Simulation summary

Formula  Space group  System  Method  Remark  Result
Rh_i in amorphous HfSiO4  -  charge +1, mean over cells  r2SCAN  not checked against measurements; a learned potential made the glass  migration energy barrier to a distance of 10 Å, referenced to the lowest site 1.16 eV
exit-channel complex of the gas-phase RhCl(PF3)2 + AlH3 → RhH(PF3)2 + AlH2Cl ligand exchange  -  singlet  ωB97M-V//ωB97X-D3(BJ)  not checked against measurements  H_rel (298 K, separated reactants as zero) -284.4 kJ/mol
CH3N(CH)CHCH(O)N(CH3)CH3* → CH3N(C)CHCH(O)N(CH3)CH3* + H* on Co(0001)  -  -  harmonic transition-state theory on RPBE//rev-vdW-DF2  -  log10(k_f/s⁻¹) at 200 °C 9.1; log10(k_f/s⁻¹) at 300 °C 9.9; log10(k_f/s⁻¹) at 400 °C 10.4; base-10 logarithm of the per-site reverse rate constant in s⁻¹ at 300 °C and unit coverages 7.5
W(110)/wz-AlN(0001)/W(110) heterostructure under short-circuit conditions  -  8 cation planes thick, bcc W strained to fit the film, abrupt single-domain model  LDA on r2SCAN+rVV10 geometries  the same calculation in r2SCAN+rVV10 missed its lab check; includes any change in the interface's bonding  electron barrier change ΔΦ_n upon polarization switching (away from the electrode minus toward it) -0.80 eV
gas-phase dissociative ionization e⁻ + Ir(MeCp)(CO) → Ir(MeCp) + CO⁺ + 2 e⁻  -  -  PBE0-D3(BJ)//ωB97X-D3(BJ)  not checked against measurements; a ground state's spin is unsure  thermochemical threshold at 0 K 17.15 eV
gas-phase reaction Mg(NHMe)2 → Mg(NHMe) + NHMe  -  -  a collision-limit estimate on ωB97M(2)//PBE0-D3(BJ)  not checked against measurements  upper limit of log10 k∞ (k∞ in s⁻¹) at 200 °C -14.7; upper limit of log10 k∞ (k∞ in s⁻¹) at 300 °C -8.8; upper limit of log10 k∞ (k∞ in s⁻¹) at 400 °C -4.7
4H-SiC  -  copper atom occupying a silicon lattice site, on the hexagonal site of Si, net spin 1 μB at charge -2 and 0 μB at charge -3  HISS  such values missed their lab check  PL FWHM (0 K, hole capture, initial charge -3) 0.38 eV
Al2O3 with an amorphous structure  -  one H2O molecule, at one cell's lowest site, centred 1.75 Å from the nearest atom of the undisturbed glass, closest contact H to O 1.36 Å  r2SCAN on r2SCAN+rVV10 geometries  not checked against measurements; a learned potential made the glass; bonds of the glass change; for the intact gas, which may also react with the glass  solution energy (relative to the free gas, negative if bound) 0.16 eV
one Sb atom on free-standing monolayer 1H-MoSe2 with two Se vacancies, one in each face and as close as they can be  -  -  RPBE on r2SCAN+rVV10 geometries  the same calculation in r2SCAN+rVV10 missed its lab check  binding energy at the global-minimum site with respect to the free atom, positive if bound 2.13 eV; transition-state energy relative to the isolated atom, for passage through the sheet 0.16 eV; ΔE at the most stable site, relative to an adatom on the defect-free sheet -2.20 eV; saddle-point energy for permeation through the sheet, relative to an adatom on the pristine sheet 0.09 eV
the reaction RuCp2(g) + 10 O2(g) → Ru(s) + 10 CO2(g) + 5 H2(g)  -  -  RPBE//rev-vdW-DF2  this method missed its lab check, putting depositions too far uphill  reaction energy without zero-point or thermal corrections -40.02 eV; free energy of reaction, ΔG_r, at 200 °C and a partial pressure of 1 bar for each gas -42.65 eV; free energy of reaction, ΔG_r, at 300 °C and a partial pressure of 1 bar for each gas -43.09 eV; free energy of reaction, ΔG_r, at 400 °C and a partial pressure of 1 bar for each gas -43.54 eV
the reaction CH2OH* → CHOH* + H* on Ni-terminated δ-Ni2Si(100) (axes b < a < c)  -  -  harmonic transition-state theory on optB88-vdW//rev-vdW-DF2  the same calculation in rev-vdW-DF2 missed its lab check on barriers  log10(k_f/s⁻¹) at 200 °C 7.9; log10(k_f/s⁻¹) at 300 °C 8.9; log10(k_f/s⁻¹) at 400 °C 9.6; base-10 logarithm of the per-site reverse rate constant in s⁻¹ at 300 °C and unit coverages 10.2
gas-phase reaction Ti(CH3CH(CH3)O)4 → Ti(CH3CH(CH2)O)(CH3CH(CH3)O)2 + CH3CH(CH3)OH  -  -  PBE0-D3(BJ)  not checked against measurements  reaction enthalpy Δ_rH at T = 298 K 218.8 kJ/mol; ΔrS at 298 K, 1 bar 182 J/(mol K)
reaction MoOCl4* + Si* → MoOCl3* + SiCl* on Si-terminated tetragonal MoSi2(112) precovered with 16.9 Si per nm²  -  1.24 nm² cell  harmonic transition-state theory on r2SCAN+rVV10//rev-vdW-DF2  the same calculation in rev-vdW-DF2 missed its lab check on clean surfaces' barriers; the surface itself rearranges; the layer rearranges into a lower form than its reference; the layer has a lower arrangement that the search missed; the barrier may be too high, as the path starts above the reactants' lowest state; the barrier may be too low, as DFT didn't follow the whole path; DFT didn't follow the whole path; may be too fast, as any rise to the separated fragments isn't counted  log10 of the forward rate constant in s⁻¹ at 200 °C, per site at unit coverages -0.1; log10 of the forward rate constant in s⁻¹ at 300 °C, per site at unit coverages 2.2; log10 of the forward rate constant in s⁻¹ at 400 °C, per site at unit coverages 3.7
amorphous InGaZnO4 (cooled at 270 K/ps)  -  Ga atom (bonded to 4 O; 2.50 Å from the defect) at interstitial H (charge -1; as H on metal; nearest metals Ga at 1.7 Å, Ga at 1.8 Å, Ga at 2.5 Å, In at 2.8 Å and Ga at 3.2 Å)  r2SCAN  such values missed their lab check; a learned potential made the glass; usually not the lowest form at this charge; includes a lasting rearrangement of the glass  ⁷¹Ga quadrupolar coupling constant C_Q 19.2 MHz; EFG tensor asymmetry 0.56
gas-phase dissociative electron attachment e⁻ + Hf(CH2Ph)Cl3 → Hf(CH2Ph)Cl2⁻ (rearranged) + Cl  -  -  B2GP-PLYP-D3(BJ)//ωB97X-D3(BJ)  not checked against measurements  thermochemical threshold at 0 K 3.42 eV
hydrogen-passivated Si(100)-2×1 surface with a single H on every dimer atom  -  Cl atom (in Cl3Ge; bonded to Ge; one of 3 alike) of reacted GeCl4 (split into Cl3Ge (on Si) and Cl (on Si)), coverage 0.85 per nm²  r2SCAN on r2SCAN+rVV10 geometries  other products may be lower  ground-state partial charge on Cl from Bader analysis -0.52 e; net Bader charge of the core-ionized chlorine atom, core-hole charge included 0.11 e; Bader electrons gained by the adsorbate upon core-hole creation (overestimates the charge transfer) 0.33; spread of initial-state Cl 2p3/2 binding-energy shifts over like sites (maximum minus minimum) 0.11 eV
bare Cu(111)  -  inhibitor layer of benzenethiol (bound by PhSH → C6H5S* + ½ H2), 1.48 nm² cell, 0.7 molecules per nm²  r2SCAN+rVV10  -  mean S–Cu bond distance between adsorbate and surface 2.42 angstrom; mean C–Cu bond distance between adsorbate and surface 2.29 angstrom; mean net Bader charge of the largest adsorbed fragment per molecule -0.40 e; supercell dipole moment change from the uninhibited surface, positive when the positive end points to the vacuum 0.45 e Å
a-GaZnO (Ga:Zn = 1:5)  -  Zn atom (bonded to 4 O; 3.17 Å from the defect) at interstitial H (charge +1; as a hydroxyl; nearest metals Zn at 2.3 Å, Zn at 2.4 Å, Zn at 2.5 Å, Zn at 2.7 Å and Zn at 3.0 Å)  r2SCAN  not checked against measurements; a learned potential made the glass; without the cell's charged background, about 0.2 eV higher per unit of positive charge; with the core hole its sign may differ  Zn 1s binding energy shift without final-state effects, relative to the Zn average in the defect-free film -0.34 eV; defect-induced initial-state shift in the Zn 1s binding energy of the same atom 0.04 eV
ZnO (P63mc) at a doping level of 1.2×10²¹ cm⁻³ (2.78% substitution of Zn by Lu)  -  periodic array of neutral dopants, at the undoped r2SCAN lattice, no spin-orbit coupling  HSE06 on r2SCAN geometries  not checked against measurements  band velocity at the Fermi surface normalized to the undoped band's (corrected for the dopant array's band folding) 1.02; unfolded spectral weight at the Fermi wave vector k_F 99 %; Lu band character at E_F 1.6 %; projected weight of the undoped band on the atom to be replaced, at the Fermi surface 1.3 %
CH2NH2* → CH2NH* + H* on the Sc/Si-terminated ScSi(010) surface (lattice constants c < a < b)  -  -  rev-vdW-DF2  -  breaking N-H bond distance at the TS 1.58 angstrom; magnitude of the imaginary vibrational wavenumber at the saddle point, slab kept rigid 1067 1/cm; total net Bader charge of the adsorbed species in the TS geometry -1.10 e; ΔZPE‡ (forward) -0.23 eV
the reaction CH2C(O)CHCHCHC* + O* → CH2C(O)CCHCHC* + OH* on Rh(211)  -  -  rev-vdW-DF2  not checked against measurements  reaction energy with each species adsorbed separately -0.33 eV
the gas-phase dissociative ionization e⁻ + CoI(CO)3 → CoI(CO)2⁺ + CO + 2 e⁻  -  -  r2SCAN-D4//ωB97X-D3(BJ)  not checked against measurements; a ground state's spin is unsure  thermochemical threshold at 0 K 9.98 eV
clean (111) surface of Al  -  reaction Cl* + SiMe3* → SiMe3Cl (ligand's removal by a reducing agent's fragment; following SiMe3Cl → SiMe3* + Cl*; the grafted Si is bonded to one Al of the surface), 1.10 nm² cell  rev-vdW-DF2//r2SCAN+rVV10  not checked against measurements  ΔE_rxn (separated products) 0.63 eV; ΔE_r to the adsorbed product state, prior to desorption 0.29 eV; E_des of the gaseous product 0.34 eV
MoOI3* → MoI3* + O* on Mo(110)  -  -  RPBE//rev-vdW-DF2  further bonds break past the saddle  barrier height from the adsorbed reactant to the transition state 0.02 eV
a-InGaO (In:Ga = 3:1)  -  O atom (bonded to 3 In; 3.04 Å from the defect) at interstitial H (charge +1; as a hydroxyl; nearest metals In at 2.4 Å, Ga at 2.6 Å, In at 2.7 Å, In at 2.9 Å and Ga at 3.2 Å)  LAK on r2SCAN geometries  such values missed their lab check; a learned potential made the glass  oxygen-17 quadrupolar coupling C_Q -3.74 MHz
SiBr3Cl adsorbed on Si-terminated C54-TiSi2(111)  -  -  r2SCAN+rVV10//rev-vdW-DF2  the same calculation in rev-vdW-DF2 missed its lab check  chemisorption or physisorption energy (negative if bound) -0.48 eV; ΔE_f [HCl(g)/SiH4(g)/HBr(g)/H2(g) reference] -3.65 eV
free-standing HfO2 slab (parent phase: monoclinic P21/c, orientation: (001), cation layers: 8)  -  bare  one-shot HSE06 on r2SCAN+rVV10 orbitals and geometries  not checked against measurements; the k-mesh can miss a band edge  ionization energy averaged over both surfaces 8.16 eV; EA (average of both surfaces) 2.77 eV; calculated band-gap energy (counting any surface states) 5.39 eV
gas-phase ion-pair formation e⁻ + RhCp(CO) → RhCp⁻ + CO⁺ + e⁻  -  -  r2SCAN-D4//ωB97X-D3(BJ)  not checked against measurements; a ground state's spin is unsure  thermochemical threshold at 0 K 15.38 eV
monoclinic (P21/c) HfO2 with Y on 12.5% of the cation sites, Ge on 6.25% of the cation sites and compensating vacancies on 3.12% of the O sites  -  stress-free, one quasi-random Hf26Y4Ge2O62 cell  HSE06 on r2SCAN+rVV10 geometries  not checked against measurements  energy relative to the polar orthorhombic Pca2_1 phase -39.6 meV per formula unit
bare Ru(0001) versus methylated amorphous SiO2 (a model of SiOCH), with 2.8 Si-CH3 and 1.4 OH per nm²  -  initial uptake of tricarbonyl(trimethylenemethane)ruthenium after the inhibitor 1,3-dimethylimidazol-2-ylidene (100 Pa; a full layer wherever it stays), precursor at 10 Pa  transition-state theory on rev-vdW-DF2//r2SCAN+rVV10 (no better than guessing on published processes)  this method missed its lab check on sticking probabilities; first steps on ideal surfaces, not a film's selectivity; one patch of a glass that a learned potential made; the slab may have a lower form; this approach missed its lab check on selectivity; uptake on Ru(0001) may be too low; uptake on SiOCH may be too low  log10 of the Ru(0001)/SiOCH uptake rate ratio at 150 °C -38.8
TaAs  #109  isolated [100] nanowire with a diameter of 0.8 nm, made, 10 atoms per repeat, as Ta5As5  RPBE on rescaled r2SCAN geometries  -  DOS at E_F 0.186 states/(eV atom)
carbon dangling bond back-bonded to three silicon atoms near the interface of SiO2 with the (11-20) face of 4H-SiC  -  0.8 Å into the 4H-SiC from interface 1, total charge 0, reaction: C• + H2 → C-H + H  r2SCAN  one path at one site in one model; the same calculation in HSE06 missed its lab check  forward energy barrier 0.35 eV; reverse barrier 0.36 eV; reaction energy -0.01 eV